We ran r²SCAN on interstitial oxygen at an asymmetric 86° grain boundary in hexagonal close-packed ruthenium, boundary planes (8 9̄ 1 5)/(4 3̄ 1̄ 1̄5) (stability rank 74 (of 143 sites, from the most stable down) by ML interatomic potential, 0.97 solute atoms per nm² of area) and found that its shortest O-Ru distance is 2.00 Å, its Bader charge of the O solute is -0.99 e and its Voronoi volume of the O solute is 10.8 Å³.